DFT results

Task: estimate the DFT-r2SCAN result for a Σ19(331) grain boundary in Cu with a vacancy at the tight site (2× supercell).
Answer: grain boundary excess volume 0.317 Å and specific resistance 0.2611 fΩ m²